DFT results

crystal  case  functional  remark  Zn 2p chemical shift in binding energy, referenced to the average of all Zn sites in the defect-free film [eV]
amorphous phase of InGaZnO$_4$ (270 K/ps quench)  Zn atom (neighbours O at 1.93, 1.93, 1.96 and 2.12 Å; nearest metal In at 2.86 Å), quenched sample no. 6, free of defects  LAK ΔSCF on r2SCAN geometries  not checked against measurements; a learned potential made the glass  -0.23